As7PS12 (Pm); r2SCAN+D3(BJ); calculated band gap: 1.22 eV
CuMn3Ag2 (Pm); GAM; density of states within about 0.2 eV of the Fermi level: 0.513 states/eV per atom; spin polarisation near the Fermi level: 8.63 %; largest spin moment on one atom: 3.847 μB